First-principles data

Compound  System  Method  Remark  net per-cycle Rh growth at 100 °C [atoms/nm²]
thermal Rh ALD (substrate: Rh(111), pulse order: Rh(C2H4)2(acac), NH3, H2)  doses: 10 Pa for 2 s then 100 Pa for 10 s then 100 Pa for 10 s, with 5 s purges, acac: acetylacetonate  a mean-field microkinetic model on rev-vdW-DF2 (worse than guessing on published processes)  this model missed its lab check; the model has no sink for the precursor's carbon, so any that stays limits growth; no growth of Rh; that may be false, as this functional puts deposition too far uphill  0.027